DFT results

We ran r2SCAN on Ti2OsIr2Ge2 (titanium osmium iridium germanide) [F-43m] and found that its formation energy is -0.7 eV per atom.

We ran r2SCAN on Ba3Sr2V3O13 (barium strontium vanadium oxide) [P-3] and found that its formation energy is -3.1 eV per atom.